Computed values

Task: estimate the HISS+SOC result for the (101) surface of Sr2La4Sn3O2 [I4/mmm] (9.7 Å film).
Answer: theoretical Eg 0.34 eV